Computed values

When a single tungsten atom on the (100) face of platinum is calculated with r2SCAN+rVV10 (remark: a lower site may have been missed), the distance to the nearest Pt atom (at the easiest hop's saddle) is 2.30 Å, the height above the clean surface's outermost atom (at the easiest hop's saddle) is 1.67 Å, the Bader charge (at the easiest hop's saddle) is 0.95 e and the magnitude of its Hirshfeld spin moment (at the easiest hop's saddle) is 1.71 μB.